| formula | symmetry | method | remark | result |
|---|---|---|---|---|
| orthorhombic F5 K2 Y1 | Pnma, no. 62 | r2SCAN | - | electrons per atom (filled shells, K 3p) 6.0; band centre from the valence band top (filled shells, K 3p) -9.23 eV; electrons per atom (filled shells, Y 4d) 1.0; band centre from the valence band top (filled shells, Y 4d) -1.80 eV; electrons per atom (filled shells, F 2p) 5.7; band centre from the valence band top (filled shells, F 2p) -0.97 eV |
| orthorhombic Al1 La3 Se6 | Cmc2$_1$, no. 36 | r²SCAN+rVV10 shifted to the HSE06 gap | - | refractive index at 589 nm (along a) 2.72; refractive index at 589 nm (along b) 2.64; refractive index at 589 nm (along c) 2.71 |
| monoclinic Ag1 F8 Fe2 | C2/m, no. 12 | r²SCAN+U | - | mean spins with what they induce (Ag) 1 μB; mean spins with what they induce (Fe) 5 μB |
| Ba2AgIn4Sn3 | P-4m2 | r2SCAN | - | electrons per atom (filled shells, In 5p) 2.2; band centre from the Fermi level (filled shells, In 5p) -3.21 eV; electrons per atom (filled shells, Sn 5s) 1.4; band centre from the Fermi level (filled shells, Sn 5s) -7.68 eV; electrons per atom (filled shells, Sn 5p) 3.0; band centre from the Fermi level (filled shells, Sn 5p) -3.07 eV |
| triclinic C$_6$H$_5$Cl$_3$KNO$_5$Ru | P$\bar{1}$, no. 2 | r²SCAN+rVV10 | - | nearest neighbours (O–H) 0.98 Å; nearest neighbours (C–H) 1.08 Å; nearest neighbours (O–N) 1.15 Å; nearest neighbours (C–O) 1.28 Å; nearest neighbours (Ru–N) 1.72 Å; nearest neighbours (H–Cl) 2.12 Å |
| MgNi5Al4 | P4/mmm | r2SCAN | metallic, and in good metals electrons carry most of the heat | bulk over shear modulus 2.20; longitudinal sound speed 6.42 km/s; transverse sound speed 3.42 km/s; mean sound speed 3.82 km/s; Debye temperature 495 K; minimum lattice thermal conductivity 1.4 W/(m K) |
| monoclinic Ge13 Mn1 P1 Si17 | Pm, no. 6 | r2SCAN | - | mean electron mass 0.67 electron masses |
| orthorhombic Ge1 Lu1 Ru1 | Pnma, no. 62 | r2SCAN | - | quadrupole coupling size (Ru) 46.1 MHz; highest NQR line (Ru) 13.2 MHz; field gradient Vzz (Ge) 5.84 ×10²¹ V/m²; field gradient's asymmetry (Ge) 0.07; quadrupole coupling size (Ge) 27.7 MHz; highest NQR line (Ge) 4.61 MHz |
| monoclinic Al2 Bi1 In1 S6 | C2/c, no. 15 | r2SCAN | - | elastic constant (C46) 4.7 GPa |
| trigonal H6 Na1 Sr1 Y1 | P3, no. 143 | r²SCAN shifted to the HSE06 gap | - | onset of direct absorption at 1 per μm 4.73 eV; calculated onset above band gap 0.67 eV; onset of direct absorption at 10 per μm 4.79 eV; direct absorption at 589 nm 0.00 per μm; efficiency of an ideal solar cell 0.5 μm thick by direct absorption 0.0 % |
| orthorhombic Ca3 Ga1 P1 | Pnma, no. 62 | r²SCAN+rVV10 | - | volume 27 Å³ per atom |
| orthorhombic Sc1 Si2 Zr1 | Amm2, no. 38 | r2SCAN | - | colour CIELAB (L*) 73; colour CIELAB (a*) 1; colour CIELAB (b*) -2; colour CIELAB (C*) 2 |
| Cs3Li2ScBr8 | P-3m1 | r²SCAN+rVV10 | - | volume 35 Å³ per atom |
| triclinic C$_{11}$H$_{14}$BrNO$_3$S | P$\bar{1}$, no. 2 | r²SCAN+rVV10 | - | field gradient Vzz (N) -8.64 ×10²¹ V/m²; field gradient's asymmetry (N) 0.44; quadrupole coupling size (N) 4.27 MHz; highest NQR line (N) 3.68 MHz; field gradient Vzz (S) 5.48 ×10²¹ V/m²; field gradient's asymmetry (S) 0.13 |
| tetragonal Ge2 Mg1 Pt4 | P4$_2$/mnm, no. 136 | r2SCAN | - | mean Bader basin volume (Mg) 6.6 Å³; mean Bader basin volume (Pt) 21.1 Å³; mean Bader basin volume (Ge) 13.5 Å³ |
| tetragonal Ge1 In2 Pd1 Sr1 | I4mm, no. 107 | r2SCAN | - | states at the Fermi level per eV per atom of its element (Sr 4d) 0.27; states at the Fermi level per eV per atom of its element (Pd 4d) 0.20; states at the Fermi level per eV per atom of its element (In 5s) 0.095; states at the Fermi level per eV per atom of its element (In 5p) 0.25; states at the Fermi level per eV per atom of its element (Ge 4s) 0.017; states at the Fermi level per eV per atom of its element (Ge 4p) 0.42 |